1. unsupported 5-cation-layer (111) slab cleaved from ferroelectric o-HfO2 (Pca21), polar axis ∥ c, double-sided HF adsorption at 1 per 45 Å² per face: r2SCAN+rVV10 (remark: not checked against measurements; includes the effect of the field from its faces' net charge) excess stress per face along the cell's 7.11 Å edge (positive if tensile) 1.54 N/m, excess stress per face perpendicular to the cell's 7.11 Å edge (positive if tensile) 2.09 N/m, magnitude of the shear excess stress per face along the cell's 7.11 Å edge 0.01 N/m